SnGeSi (P3m1) was studied in PBEsol, where its density of states within about 0.2 eV of the Fermi energy equals 0.045 states/eV per atom.
full-Heusler CrCo₂Al (+1% biaxial strain parallel to (001)) was studied in PBEsol+SOC, where its density of states within about 0.2 eV of the Fermi energy equals 1.037 states/eV per atom, its max. atomic spin moment ms equals 1.521 Bohr magnetons and its maximum absolute site-resolved orbital moment m_orb equals 0.016 Bohr magnetons.